DFT results

SnSr2 in Pnma, #62, (1 1 2) surface; r²SCAN; surface energy 0.63 J/m²
Ga2TbZn2 in I4/mmm, #139, (1 1 0) surface; r²SCAN; surface energy 1.36 J/m²
6H-perovskite Ba3Ir2MgO9; r²SCAN; volume 13.6 Å^3/atom
Sc11Os4 in Fm-3m, (311) surface; r²SCAN; surface energy 1.62 J/m²